When KCuH3 (space group I4/mmm) is calculated with GW (G₀W₀@r2SCAN), the theoretical band gap is 1.06 eV. When PtSeBr (space group C2/m) is calculated with DFT (r2SCAN), the theoretical band gap is 1.39 eV. We ran hybrid DFT (HSE06) on Ga3In4As4Sb3 (space group R3m) (-1% biaxial strain in the (0001) plane) and found that its theoretical band gap is 0.46 eV. When LuTiNO2 (space group Imma, No. 74) is calculated with B1WC, the theoretical band gap is 1.34 eV. We ran rMS-RPBEl on PtPd2Au (space group P4/mmm) (+3% biaxial strain in the (001) plane, other dimensions held) and found that its theoretical band gap is 0.00 eV. When FrKMnF5 (space group Pmmm, No. 47) (shear strain of +5.4% between the [001] and [100] directions) is calculated with hybrid DFT (HSE06), the theoretical band gap is 4.18 eV. When PbHgZn2Te2Se2 (space group P1, No. 1) is calculated with hybrid DFT (HSE06), the theoretical band gap is 1.30 eV. We ran hybrid DFT (HSE06) on Rb2LiAuH6 (space group I4/mmm, No. 139) and found that its theoretical band gap is 3.63 eV.